{"formula": "regular Si-O bonding site near the all-amorphous interface of SiO2 on InGaZnO4", "case": "0.4 Å into the amorphous InGaZnO4 from interface 1, total charge 0, reaction: Si-O + H2 → Si-H + H-O", "xc": "r2SCAN+rVV10", "remark": "one path at one site in one model; not checked against measurements", "energy of the initial state relative to the neutral site alone and H2 in the gas [eV]": 0.89, "energy of the transition state relative to the neutral site alone and H2 in the gas [eV]": 2.63, "energy of the final state relative to the neutral site alone and H2 in the gas [eV]": 0.81}
{"formula": "amorphous In2O3", "case": "O atom (neighbours In at 2.13 Å (which has 6 O), In at 2.13 Å (5 O), In at 2.21 Å (6 O), In at 2.31 Å (5 O); 2.99 Å from the defect) at an O vacancy holding one H (charge +1; as H on metal; the missing O was bonded to 4 In; nearest metals In at 2.2 Å, In at 2.2 Å, In at 2.4 Å, In at 2.6 Å and In at 3.6 Å)", "xc": "DFT (r2SCAN)", "remark": "such values missed their lab check; a learned potential made the glass; includes a lasting rearrangement of the glass; the sign means little, as η is near 1", "quadrupole coupling C_Q of ¹⁷O [MHz]": 2.90, "field-gradient asymmetry η": 0.91}
{"formula": "Al(CH3)F(a) → Al(CH3)(a) + F(a) on the Ru(0001) facet", "xc": "harmonic transition-state theory on r2SCAN+rVV10//rev-vdW-DF2", "remark": "the same calculation in rev-vdW-DF2 missed its lab check on barriers", "log10 of the forward rate constant in s⁻¹ (200 °C)": 1.5, "log10 of the forward rate constant in s⁻¹ (300 °C)": 3.6, "log10 of the forward rate constant in s⁻¹ (400 °C)": 5.0, "log10 of the backward rate constant in s⁻¹ (300 °C, per site at unit coverages)": 11.4}
{"formula": "the gas-phase dissociative ionization e⁻ + CH2FCH=CH2 → CH2FCCH2⁺ + H + 2 e⁻", "case": "parent molecule: 3-fluoropropene", "xc": "CCSD(T)//ωB97X-D3(BJ)", "thermochemical threshold energy at 0 K [eV]": 12.80}
{"formula": "amorphous InGaZnO4", "case": "O atom (bonded to 1 In, 1 Ga and 1 Zn; 3.10 Å from the defect) at an O vacancy (charge 0; the missing O was bonded to 1 In and 2 Ga; nearest metals Ga at 1.9 Å, In at 2.2 Å, Ga at 3.0 Å, In at 3.0 Å and Zn at 3.5 Å)", "xc": "LAK on r2SCAN geometries", "remark": "such values missed their lab check; a learned potential made the glass; includes a lasting rearrangement of the glass", "quadrupole coupling C_Q of ¹⁷O [MHz]": 4.94}
{"formula": "ZrO2 (polar orthorhombic Pca2₁) doped with Ba on 9.38% of the cation sublattice and charge-balanced by vacancies on 4.69% of O sites", "case": "zero external stress, one Zr29Ba3O61 SQS supercell, one domain, index 1 for the long axis and 3 for the polar axis, pointing along P relative to fluorite", "xc": "r2SCAN+rVV10", "remark": "not checked against measurements; the polar phase is strongly distorted", "piezoelectric constant e33 [C/m²]": -1.03, "piezoelectric constant e31 [C/m²]": -0.04, "piezoelectric constant e32 [C/m²]": -1.18, "piezoelectric constant e15 [C/m²]": 0.24, "piezoelectric constant e24 [C/m²]": 0.43}
{"formula": "W(110) (clean surface)", "case": "Mo(CO)6 adsorbed on a full inhibitor layer of aniline (bound by aniline → C6H6N* + ½ H2; 2.0 per nm²), A = 1.48 nm² per cell", "xc": "transition-state theory on r2SCAN+rVV10", "remark": "not checked against measurements; with estimated vibrations", "log10 of the rate constant of molecular desorption in s⁻¹ (150 °C)": 11.8}
{"formula": "CH2 adsorbed on amorphous HfO2 with 6.7 OH per nm²", "case": "coverage 0.84 per nm², intact", "xc": "ωB97M-V//r2SCAN+rVV10", "remark": "not checked against measurements; one small patch, and a learned potential made the glass; at best metastable, as a reacted form is lower in r2SCAN+rVV10; a bond of the surface opens", "adsorption energy (negative if bound) [eV]": -2.61}
{"formula": "Ru2Si", "sg": "No. 62", "case": "random distribution of ruthenium vacancies, 6.2 defects per 100 lattice sites, i.e. 9% of the Ru sublattice", "xc": "r2SCAN on PBEsol geometries", "rough share of the projected density of states at the Fermi level (on Si) [%]": 1, "rough share of the projected density of states at the Fermi level (on Ru) [%]": 99}
{"formula": "c-Si", "case": "tin–carbon complex (Sn(Si)–C(i)), charge-state-specific ground-state geometry", "xc": "DD-r2SCAN", "relaxation volume (charge +1, Fermi level at the valence band top) [Å³]": 20.5, "relaxation volume (charge +1, Fermi level at the conduction band bottom) [Å³]": 17.7, "slope of the formation energy with tensile biaxial strain in the (001) plane (charge +1, Fermi level at the valence band top, minimum over orientations) [meV/%]": -239, "slope of the formation energy with tensile biaxial strain in the (001) plane (charge +1, Fermi level at the valence band top, maximum over orientations) [meV/%]": -2, "slope of the formation energy with tensile strain under uniaxial stress along [110] (charge +1, Fermi level at the valence band top, minimum over orientations) [meV/%]": -148, "slope of the formation energy with tensile strain under uniaxial stress along [110] (charge +1, Fermi level at the valence band top, maximum over orientations) [meV/%]": 61}
{"formula": "amorphous In-Ga oxide (In:Ga = 1:1)", "case": "O atom (bonded to 1 In and 2 Ga at 1.86 to 2.13 Å), defect-free, quenched sample 3", "xc": "DFT (r2SCAN)", "remark": "such values missed their lab check; a learned potential made the glass", "quadrupole coupling C_Q of ¹⁷O [MHz]": 5.28, "field-gradient asymmetry η": 0.25}
{"formula": "gas-phase reaction IrF6 + HCl → IrClF5 + HF", "xc": "transition-state theory with Eckart tunneling on PW6B95-D3(BJ)//ωB97X-D3(BJ)", "remark": "the same calculation in ωB97M-V missed its lab check on rates; one step's saddle wasn't found in DFT; strong spin-orbit coupling is left out", "log10 of the rate constant in cm³ molecule⁻¹ s⁻¹ (100 °C, high-pressure limit)": -27.5, "log10 of the rate constant in cm³ molecule⁻¹ s⁻¹ (200 °C, high-pressure limit)": -24.0, "log10 of the rate constant in cm³ molecule⁻¹ s⁻¹ (300 °C, high-pressure limit)": -21.7, "log10 of the rate constant in cm³ molecule⁻¹ s⁻¹ (400 °C, high-pressure limit)": -20.1}
{"formula": "YAuGe", "sg": "No. 186", "case": "at the r2SCAN equilibrium geometry", "xc": "r2SCAN + Boltzmann transport with a constant relaxation time", "remark": "this method missed its lab check on Hall coefficients for a constant mean free path; the mean Hall coefficient's sign depends on the scattering that is assumed; so anisotropic that a polycrystal's value can lie far from the mean", "ordinary weak-field Hall coefficient at 295 K (negative if electron-like) (field along a) [×10⁻¹⁰ m³/C]": 188, "ordinary weak-field Hall coefficient at 295 K (negative if electron-like) (field along c) [×10⁻¹⁰ m³/C]": 216, "ordinary weak-field Hall coefficient at 295 K (negative if electron-like) (averaged over directions) [×10⁻¹⁰ m³/C]": 197}
{"formula": "monoclinic (P21/c) ZrO2 with Sc on 6.25% of the cation sites and compensating vacancies on 1.56% of the O sites", "case": "clamped to the polar phase's (111) plane at +2% biaxial strain, in its own lowest orientation, one quasi-random Zr30Sc2O63 cell", "xc": "DFT (r2SCAN)", "remark": "not checked against measurements", "energy relative to the polar Pca21 film [meV per formula unit]": -9.6}
{"formula": "HfO2 (polar orthorhombic Pca2₁) doped with Sc on 12.5% of the cation sublattice and charge-balanced by vacancies on 3.12% of O sites", "case": "(111) film with εxx = εyy = 0% in the film plane, one quasirandom Hf28Sc4O62 supercell, monodomain, index 1 for the long axis, index 3 for the polarization direction relative to fluorite", "xc": "DFT-LDA", "remark": "not checked against measurements", "piezoelectric constant d33,f of a clamped film (along its normal) [pm/V]": -1.51}
{"formula": "cyclo[CH(SiCl2)CHCHCHCH]* → cyclo[CH(SiCl)CHCHCHCH]* + Cl* on Si-terminated C54-TiSi2(111)", "xc": "optB88-vdW//rev-vdW-DF2", "remark": "not checked against measurements", "reaction energy (each species adsorbed separately) [eV]": 0.17}
{"formula": "initially bare α-Al2O3(0001), after replacing 0.7 O per nm² by 2 F each", "case": "1.37 nm² cell", "xc": "RPBE//r2SCAN+rVV10", "shift of the vacuum level from the unmodified surface (against the potential deep in the slab) [eV]": 0.55}
{"formula": "the gas-phase ion-pair formation e⁻ + MgBr2 → MgBr⁺ + Br⁻ + e⁻", "xc": "ωB97M-V//ωB97X-D3(BJ)", "remark": "not checked against measurements", "thermochemical threshold energy at 0 K [eV]": 8.39}
{"formula": "Sc-Ta co-doped m-Hf0.5Zr0.5O2 (P21/c), 6.25 cat% Sc and 6.25 cat% Ta", "case": "fully relaxed, single Hf14Zr14Sc2Ta2O64 SQS", "xc": "DFT-LDA", "remark": "not checked against measurements", "energy relative to the polar Pca21 phase [meV per formula unit]": -45.2}
{"formula": "amorphous oxide of In and Ga in the atomic ratio 1:5", "case": "O atom (of a hydroxyl; neighbours Ga at 1.87 Å (which has 5 O), In at 2.19 Å (5 O); H at 0.978 Å; 0.98 Å from the defect) at interstitial H (charge +1; as a hydroxyl; nearest metals Ga at 2.4 Å, Ga at 2.5 Å, In at 2.7 Å, Ga at 2.8 Å and Ga at 3.0 Å)", "xc": "r2SCAN ΔSCF", "remark": "a learned potential made the glass; without the cell's charged background, about 0.2 eV higher per unit of positive charge", "core-level O 1s binding-energy shift (relative to its element's mean in the defect-free film) [eV]": 1.34}
{"formula": "a shorted capacitor of polar (Pca21) Hf0.5Zr0.5O2 (001) between Mo(110) electrodes", "case": "8 cation planes thick, ordered alloy, bcc Mo strained to fit the film, abrupt single-domain model, polarization counted from cubic fluorite, polarized from bottom to top, with one O vacancy between cation planes 5 and 6 from the bottom, on a site that is fourfold in the bulk, one per 79 Å², neutral cell", "xc": "r2SCAN+rVV10", "remark": "not checked against measurements", "distance from the emptied site to the nearest Zr (after relaxation) [Å]": 2.09, "distance from the emptied site to the nearest O (after relaxation) [Å]": 2.36, "distance from the emptied site to the nearest Hf (after relaxation) [Å]": 2.21}
{"formula": "interstitial molecular N2 in amorphous gallium zinc oxide (Ga:Zn = 1:2)", "case": "adjacent to a void, where the charge 0 state is an N2 molecule with no metal bound to either N, Fermi energy at the conduction band edge, relative to gaseous N2", "xc": "HSE06 (relaxed in HSE06)", "remark": "a learned potential made the glass; not checked against measurements; without dispersion; one site in one model; includes a lasting rearrangement of the glass", "formation energy (charge 0) [eV]": 0.46}
{"formula": "solid W(dmamp)2(NtBu)2", "case": "molecular crystal, space group P-1, 2 formula units per primitive cell", "xc": "rev-vdW-DF2", "remark": "this method missed its lab check on differences between like compounds; probably too high, as the crystal has no thermal expansion or disorder", "sublimation entropy at 298 K and 1 bar [J/(mol K)]": 254}
{"formula": "ScNiGa2", "sg": "Cmcm", "case": "r2SCAN structure, axes a < c < b", "xc": "r2SCAN with spin–orbit coupling + Boltzmann transport with a constant relaxation time", "remark": "the same calculation in r2SCAN missed its lab check on Hall coefficients for a constant mean free path", "ordinary weak-field Hall coefficient at 295 K (negative if electron-like) (field along a) [×10⁻¹⁰ m³/C]": 0.437, "ordinary weak-field Hall coefficient at 295 K (negative if electron-like) (field along b) [×10⁻¹⁰ m³/C]": 4.94, "ordinary weak-field Hall coefficient at 295 K (negative if electron-like) (field along c) [×10⁻¹⁰ m³/C]": 3.45, "ordinary weak-field Hall coefficient at 295 K (negative if electron-like) (averaged over directions) [×10⁻¹⁰ m³/C]": 2.94}